Calculated properties

r²SCAN gives PdPt₂F₉ (C2) a mean on site force constant (Pd) of 101 N/m, a mean on site force constant (Pt) of 701 N/m and a mean on site force constant (F) of 139 N/m.
r²SCAN gives Ga₂AlN₃ (Imm2) a mean on site force constant (Ga) of 305 N/m, a mean on site force constant (Al) of 349 N/m and a mean on site force constant (N) of 322 N/m.
r2SCAN+rVV10 predicts that MgZrCl₆ (P-31c) has a mean on site force constant (Mg) of 93 N/m, a mean on site force constant (Zr) of 242 N/m and a mean on site force constant (Cl) of 85 N/m.
r²SCAN gives Li2B6O9F2 (Cc) a mean on site force constant (Li) of 51 N/m, a mean on site force constant (B) of 648 N/m, a mean on site force constant (O) of 472 N/m and a mean on site force constant (F) of 213 N/m.